Calculated properties

NbMnAs in P-62m by r2SCAN => elastic constant (C11) 240 GPa, elastic constant (C12) 94.2 GPa, elastic constant (C13) 110 GPa, elastic constant (C33) 242 GPa, elastic constant (C44) 100 GPa
Ba3Sr3Sb4As2 in P-62m by HSE06 => calculated band gap 0.52 eV
ErCu₄Al₈ in I4/mmm, No. 139 by r2SCAN => states at the Fermi level 0.25 per eV per atom
Co₄NiPt₃ in Immm, No. 71 by r2SCAN => resistivity times mean free path along worst axis 10.2 ×10⁻¹⁶ Ω m², spin polarisation of current 37 %